DFT results

r²SCAN predicts that Cs2AgCuF6 [I4/mmm] has a mh (∥ ab) of 1.8 m_e and a hole effective mass along [001] of 0.94 m_e.

r²SCAN gives Sr2H3B5O11 [C2] a b-axis hole effective mass of 4.8 m_e, an effective hole mass along a direction tilted 8° from the normal to the a–b plane of 6.7 m_e and a mh at 8° to [100] of 11 m_e.

r²SCAN predicts that KLaCr2O8 [P21/c] has a hole effective mass along [001] of 4.7 m_e.

r²SCAN gives NaOs(PO4)2 [C2/m] an a-axis hole mass mh,a of 1.9 m_e and a b-axis hole effective mass of 2.1 m_e.

r2SCAN+rVV10 predicts that TaBr2Cl2 [Immm] has an a-axis hole mass mh,a of 10 m_e.

r2SCAN+rVV10 gives C4H5ON2Br [P-1] a hole effective mass at 19° from [1−1−1] of 2.7 m_e, a hole mass 25° off the (010) normal of 3.3 m_e and a hole effective mass at 23° from [111] of 5.4 m_e.

r2SCAN+rVV10 predicts that Ra2H2S [P-3m1] has a mh (∥ ab) of 1.2 m_e and a hole effective mass along [001] of 0.96 m_e.

r²SCAN gives LiRuF6 [R-3] a mh (∥ ab) of 7.0 m_e and a hole effective mass along [001] of 6.0 m_e.

r²SCAN gives K2CdZrO4 [P2/m] a b-axis hole effective mass of 0.64 m_e, a mh at 9° to [100] of 1.5 m_e and an effective hole mass along a direction tilted 9° from the normal to the a–b plane of 6.2 m_e.

r2SCAN+rVV10 gives ThTeS [Pnma] a hole effective mass along [001] of 0.36 m_e, a b-axis hole effective mass of 0.41 m_e and an a-axis hole mass mh,a of 0.97 m_e.

r²SCAN predicts that wolframite InTaO4 [P2/c] has a hole effective mass along [001] of 2.5 m_e, an a-axis hole mass mh,a of 3.1 m_e and a b-axis hole effective mass of 3.3 m_e.

r2SCAN+rVV10 predicts that C10H16Br6In2P2 [Pm] has a m*h (∥ [10−1]) of 4.7 m_e, a hole effective mass at 8° from [101] of 12 m_e and a b-axis hole effective mass of 15 m_e.

r2SCAN+rVV10 gives Ba3Ga2Sb4 [C2/c] a mh* (6° from c) of 0.17 m_e, a mh at 6° to the (100) plane normal of 0.63 m_e and a b-axis hole effective mass of 0.81 m_e.

r²SCAN gives Ba2BiGaO6 [R-3m] a mh (∥ ab) of 2.2 m_e and a hole effective mass along [001] of 5.1 m_e.

r2SCAN+rVV10 gives C10H10N2O4 [P21/c] a hole effective mass at 15° from [10−1] of 9.6 m_e and a hole effective mass at 4° from [101] of 24 m_e.

r2SCAN+rVV10 predicts that N2S3Cl2 [P21] has an effective hole mass along a direction tilted 17° from the normal to the a–b plane of 1.3 m_e, a b-axis hole effective mass of 3.3 m_e and a mh at 17° to [100] of 6.3 m_e.

r2SCAN+rVV10 predicts that Cs2Cu2NpTe4 [C2/m] has a b-axis hole effective mass of 0.36 m_e and an a-axis hole mass mh,a of 7.0 m_e.

r2SCAN+rVV10 gives CsAuCl2 [R-3m] a mh (∥ ab) of 7.9 m_e and a hole effective mass along [001] of 1.4 m_e.

r2SCAN+rVV10 gives Y2SnSe4 [Cmcm] a b-axis hole effective mass of 0.47 m_e, an a-axis hole mass mh,a of 0.55 m_e and a hole effective mass along [001] of 1.8 m_e.

r2SCAN+rVV10 predicts that Ba2MgSbAs [Cmc21] has an a-axis hole mass mh,a of 0.45 m_e, a b-axis hole effective mass of 0.77 m_e and a hole effective mass along [001] of 1.0 m_e.

r2SCAN+rVV10 predicts that Ba2ErCl7 [P21/c] has a mh at 7° to the (100) plane normal of 8.2 m_e, a b-axis hole effective mass of 28 m_e and a mh* (7° from c) of 32 m_e.

r2SCAN+rVV10 gives C6H24F6N2O2Sn [C2/m] a hole effective mass at 13° from [10−1] of 18 m_e and a hole effective mass at 25° from [101] of 26 m_e.

r²SCAN gives La2MnCdAs2O2 [P-4m2] a mh (∥ ab) of 0.77 m_e and a hole effective mass along [001] of 4.5 m_e.

r2SCAN+rVV10 predicts that Ca2ZnSb2 [Cmc21] has a hole effective mass along [001] of 0.19 m_e, a b-axis hole effective mass of 0.67 m_e and an a-axis hole mass mh,a of 0.81 m_e.